With transition-state theory with Eckart tunneling on ωB97M-V//ωB97X-D3(BJ), we obtain for the gas-phase ligand exchange Pt(MeCp)(CH3)3 + AlI3 → Pt(MeCp)(CH3)2I + Al(CH3)I2 (remark: not checked against measurements) a log₁₀ of the rate coefficient in cm³ molecule⁻¹ s⁻¹ at 100 °C in the high-pressure limit of -23.6, a log₁₀ of the rate coefficient in cm³ molecule⁻¹ s⁻¹ at 200 °C in the high-pressure limit of -22.2, a log₁₀ of the rate coefficient in cm³ molecule⁻¹ s⁻¹ at 300 °C in the high-pressure limit of -21.2 and a log₁₀ of the rate coefficient in cm³ molecule⁻¹ s⁻¹ at 400 °C in the high-pressure limit of -20.5.
Calculations on the gas-phase silylation SiH2Cl2 + SiH2Cl2 → SiH2ClSiHCl2 + HCl with transition-state theory with Eckart tunneling on ωB97M-V//ωB97X-D3(BJ) (remark: not checked against measurements) yield a log₁₀ of the rate coefficient in cm³ molecule⁻¹ s⁻¹ at 100 °C in the high-pressure limit of -49.2, a log₁₀ of the rate coefficient in cm³ molecule⁻¹ s⁻¹ at 200 °C in the high-pressure limit of -41.8, a log₁₀ of the rate coefficient in cm³ molecule⁻¹ s⁻¹ at 300 °C in the high-pressure limit of -36.9 and a log₁₀ of the rate coefficient in cm³ molecule⁻¹ s⁻¹ at 400 °C in the high-pressure limit of -33.5.
Calculations on the ligand redistribution SiH3N(CH3)2(g) + Al(CH3)2Cl(g) → SiH2ClN(CH3)2(g) + AlH(CH3)2(g) with transition-state theory with Eckart tunneling on PW6B95-D3(BJ)//ωB97X-D3(BJ) (remark: not checked against measurements) yield a log₁₀ of the rate coefficient in cm³ molecule⁻¹ s⁻¹ at 100 °C in the high-pressure limit of -20.9, a log₁₀ of the rate coefficient in cm³ molecule⁻¹ s⁻¹ at 200 °C in the high-pressure limit of -19.9, a log₁₀ of the rate coefficient in cm³ molecule⁻¹ s⁻¹ at 300 °C in the high-pressure limit of -19.2 and a log₁₀ of the rate coefficient in cm³ molecule⁻¹ s⁻¹ at 400 °C in the high-pressure limit of -18.6.
With transition-state theory with Eckart tunneling on ωB97M-V//ωB97X-D3(BJ), we obtain for the gas-phase reaction CoCp(CO) + SiH3NHSiH3 → CoH(N(SiH3)2)Cp(CO) (second reactant: a molecular model of an imide bridge; surface modeled: silicon nitride) (remark: not checked against measurements; needs a change of spin, so may be far slower) a log10 of the high-pressure-limit rate constant (cm³ molecule⁻¹ s⁻¹) for the singlet pathway at 100 °C of -28.4, a log10 of the high-pressure-limit rate constant (cm³ molecule⁻¹ s⁻¹) for the singlet pathway at 200 °C of -26.0, a log10 of the high-pressure-limit rate constant (cm³ molecule⁻¹ s⁻¹) for the singlet pathway at 300 °C of -24.4 and a log10 of the high-pressure-limit rate constant (cm³ molecule⁻¹ s⁻¹) for the singlet pathway at 400 °C of -23.1.
With transition-state theory with Eckart tunneling on ωB97M-V//ωB97X-D3(BJ), we obtain for the gas-phase oxidative addition Ir(C2H4)Cp + CH3OH → IrH(C2H4)(CH3O)Cp (remark: this method missed its lab check on rates; overstated, as the saddle lies below the reactants; may be far slower at low pressure) a log₁₀ of the rate coefficient in cm³ molecule⁻¹ s⁻¹ at 100 °C in the high-pressure limit of -14.5, a log₁₀ of the rate coefficient in cm³ molecule⁻¹ s⁻¹ at 200 °C in the high-pressure limit of -14.5, a log₁₀ of the rate coefficient in cm³ molecule⁻¹ s⁻¹ at 300 °C in the high-pressure limit of -14.5 and a log₁₀ of the rate coefficient in cm³ molecule⁻¹ s⁻¹ at 400 °C in the high-pressure limit of -14.5.
Calculations on the gas-phase protolysis Rh(acac)(cod) + HCOOH → Rh(HCOO)(cod) + Hacac (Hacac: acetylacetone (enol), acac: acetylacetonate, cod: 1,5-cyclooctadiene) with transition-state theory with Eckart tunneling on ωB97M-V//ωB97X-D3(BJ) (remark: this method missed its lab check on rates; overstated, as the saddle lies below the reactants) yield a log₁₀ of the rate coefficient in cm³ molecule⁻¹ s⁻¹ at 100 °C in the high-pressure limit of -14.2, a log₁₀ of the rate coefficient in cm³ molecule⁻¹ s⁻¹ at 200 °C in the high-pressure limit of -13.9, a log₁₀ of the rate coefficient in cm³ molecule⁻¹ s⁻¹ at 300 °C in the high-pressure limit of -14.0 and a log₁₀ of the rate coefficient in cm³ molecule⁻¹ s⁻¹ at 400 °C in the high-pressure limit of -14.1.
With transition-state theory with Eckart tunneling on ωB97M-V//ωB97X-D3(BJ), we obtain for the gas-phase abstraction Ir(MeCp)(chd) + CH3 → Ir(cyclo[C(CH2)CHCHCHCH])(chd) + CH4 (chd: 1,3-cyclohexadiene) (remark: not checked against measurements) a log₁₀ of the rate coefficient in cm³ molecule⁻¹ s⁻¹ at 100 °C in the high-pressure limit of -19.3, a log₁₀ of the rate coefficient in cm³ molecule⁻¹ s⁻¹ at 200 °C in the high-pressure limit of -18.3, a log₁₀ of the rate coefficient in cm³ molecule⁻¹ s⁻¹ at 300 °C in the high-pressure limit of -17.5 and a log₁₀ of the rate coefficient in cm³ molecule⁻¹ s⁻¹ at 400 °C in the high-pressure limit of -16.9.
With transition-state theory with Eckart tunneling on r²SCAN-D4//ωB97X-D3(BJ), we obtain for the gas-phase ligand exchange In(CH3)3 + SiH3N(CH3)2 → In(N(CH3)2)(CH3)2 + SiH3CH3 (remark: not checked against measurements) a log₁₀ of the rate coefficient in cm³ molecule⁻¹ s⁻¹ at 100 °C in the high-pressure limit of -24.9, a log₁₀ of the rate coefficient in cm³ molecule⁻¹ s⁻¹ at 200 °C in the high-pressure limit of -23.1, a log₁₀ of the rate coefficient in cm³ molecule⁻¹ s⁻¹ at 300 °C in the high-pressure limit of -21.9 and a log₁₀ of the rate coefficient in cm³ molecule⁻¹ s⁻¹ at 400 °C in the high-pressure limit of -21.1.
With transition-state theory with Eckart tunneling on PW6B95-D3(BJ)//ωB97X-D3(BJ), we obtain for the gas-phase reaction Si(CH3)2(N(CH3)2)2 + SiH(OSiH3)3 → Si(CH3)2(N(CH3)2)(Si(OSiH3)3) + HN(CH3)2 (second reactant: a molecular model of a hydride; surface modeled: silica) (remark: not checked against measurements) a log₁₀ of the rate coefficient in cm³ molecule⁻¹ s⁻¹ at 100 °C in the high-pressure limit of -42.2, a log₁₀ of the rate coefficient in cm³ molecule⁻¹ s⁻¹ at 200 °C in the high-pressure limit of -36.7, a log₁₀ of the rate coefficient in cm³ molecule⁻¹ s⁻¹ at 300 °C in the high-pressure limit of -33.1 and a log₁₀ of the rate coefficient in cm³ molecule⁻¹ s⁻¹ at 400 °C in the high-pressure limit of -30.5.
With transition-state theory with Eckart tunneling on r²SCAN-D4//ωB97X-D3(BJ), we obtain for the reaction ZnCl2(g) + Si2H6(g) → Zn(SiH3)Cl(g) + SiH3Cl(g) (remark: not checked against measurements) a log₁₀ of the rate coefficient in cm³ molecule⁻¹ s⁻¹ at 100 °C in the high-pressure limit of -27.7, a log₁₀ of the rate coefficient in cm³ molecule⁻¹ s⁻¹ at 200 °C in the high-pressure limit of -24.6, a log₁₀ of the rate coefficient in cm³ molecule⁻¹ s⁻¹ at 300 °C in the high-pressure limit of -22.6 and a log₁₀ of the rate coefficient in cm³ molecule⁻¹ s⁻¹ at 400 °C in the high-pressure limit of -21.1.
Calculations on the abstraction VOCl3(g) + H(g) → VOCl2(g) + HCl(g) with transition-state theory with Eckart tunneling on PBE0-D3(BJ)//ωB97X-D3(BJ) (remark: not checked against measurements; a lower saddle may exist) yield a log₁₀ of the rate coefficient in cm³ molecule⁻¹ s⁻¹ at 100 °C in the high-pressure limit of -10.9, a log₁₀ of the rate coefficient in cm³ molecule⁻¹ s⁻¹ at 200 °C in the high-pressure limit of -10.6, a log₁₀ of the rate coefficient in cm³ molecule⁻¹ s⁻¹ at 300 °C in the high-pressure limit of -10.4 and a log₁₀ of the rate coefficient in cm³ molecule⁻¹ s⁻¹ at 400 °C in the high-pressure limit of -10.3.
Calculations on the gas-phase reaction SiCl3(CH2CH2CH3) + SiH3NHSiH3 → SiCl2(N(SiH3)2)(CH2CH2CH3) + HCl (second reactant: a molecular model of an imide bridge; surface modeled: silicon nitride) with transition-state theory with Eckart tunneling on ωB97M-V//ωB97X-D3(BJ) (remark: not checked against measurements; part of the path wasn't followed, so the barrier may be higher) yield a log₁₀ of the rate coefficient in cm³ molecule⁻¹ s⁻¹ at 100 °C in the high-pressure limit of -27.0, a log₁₀ of the rate coefficient in cm³ molecule⁻¹ s⁻¹ at 200 °C in the high-pressure limit of -24.8, a log₁₀ of the rate coefficient in cm³ molecule⁻¹ s⁻¹ at 300 °C in the high-pressure limit of -23.3 and a log₁₀ of the rate coefficient in cm³ molecule⁻¹ s⁻¹ at 400 °C in the high-pressure limit of -22.2.
Calculations on the gas-phase reaction between MoO2I2 and HCHO yielding the addition product Mo(HCOO)(OH)I2 with transition-state theory with Eckart tunneling on PBE0-D3(BJ)//ωB97X-D3(BJ) (remark: not checked against measurements; needs a change of spin, so may be far slower; may be far slower at low pressure; a path in another spin may be far faster) yield a log10 of the high-pressure-limit rate constant (cm³ molecule⁻¹ s⁻¹) for the singlet pathway at 100 °C of -40.8, a log10 of the high-pressure-limit rate constant (cm³ molecule⁻¹ s⁻¹) for the singlet pathway at 200 °C of -35.9, a log10 of the high-pressure-limit rate constant (cm³ molecule⁻¹ s⁻¹) for the singlet pathway at 300 °C of -32.5 and a log10 of the high-pressure-limit rate constant (cm³ molecule⁻¹ s⁻¹) for the singlet pathway at 400 °C of -30.0.
Calculations on the gas-phase ligand exchange Ru(Me-amd)2(CO)2 + BH3 → RuH(Me-amd)(CO)2 + BH2N(C(CH3)(NCH3))(CH3) (Me-amd: N,N'-dimethylacetamidinate) with transition-state theory with Eckart tunneling on PBE0-D3(BJ)//ωB97X-D3(BJ) (remark: not checked against measurements; in ωB97M-V at 300 °C it's limited by collisions, so only an upper bound; overstated, as the saddle lies below the reactants; the pair may be trapped as a complex) yield a log₁₀ of the rate coefficient in cm³ molecule⁻¹ s⁻¹ at 100 °C in the high-pressure limit of -9.2, a log₁₀ of the rate coefficient in cm³ molecule⁻¹ s⁻¹ at 200 °C in the high-pressure limit of -9.2, a log₁₀ of the rate coefficient in cm³ molecule⁻¹ s⁻¹ at 300 °C in the high-pressure limit of -9.3 and a log₁₀ of the rate coefficient in cm³ molecule⁻¹ s⁻¹ at 400 °C in the high-pressure limit of -9.7.
With transition-state theory with Eckart tunneling on PW6B95-D3(BJ)//ωB97X-D3(BJ), we obtain for the gas-phase silylation Rh(CH2CHCH2)3 + SiH2Cl2 → Rh(CH2CHCH2)2(SiHCl2) + CH3CHCH2 (remark: not checked against measurements) a log₁₀ of the rate coefficient in cm³ molecule⁻¹ s⁻¹ at 100 °C in the high-pressure limit of -19.9, a log₁₀ of the rate coefficient in cm³ molecule⁻¹ s⁻¹ at 200 °C in the high-pressure limit of -18.9, a log₁₀ of the rate coefficient in cm³ molecule⁻¹ s⁻¹ at 300 °C in the high-pressure limit of -18.3 and a log₁₀ of the rate coefficient in cm³ molecule⁻¹ s⁻¹ at 400 °C in the high-pressure limit of -17.8.
With transition-state theory with Eckart tunneling on PBE0-D3(BJ)//ωB97X-D3(BJ), we obtain for the homogeneous gas reaction in which Ru(CH2CHCH2)2 oxidatively adds SiH2Cl2 to afford RuH(CH2CHCH2)2(SiHCl2) (remark: the same calculation in ωB97M-V missed its lab check on rates; in ωB97M-V at 300 °C it's limited by collisions, so only an upper bound; overstated, as the saddle lies below the reactants; may be far slower at low pressure) a log₁₀ of the rate coefficient in cm³ molecule⁻¹ s⁻¹ at 100 °C in the high-pressure limit of -9.6, a log₁₀ of the rate coefficient in cm³ molecule⁻¹ s⁻¹ at 200 °C in the high-pressure limit of -9.5, a log₁₀ of the rate coefficient in cm³ molecule⁻¹ s⁻¹ at 300 °C in the high-pressure limit of -9.5 and a log₁₀ of the rate coefficient in cm³ molecule⁻¹ s⁻¹ at 400 °C in the high-pressure limit of -9.4.